According to DFT (PBE), ordered NiP$_{0.5}$As$_{0.5}$ [C2/m, no. 12] has a density of states at the Fermi level of 0.434 states/eV per atom.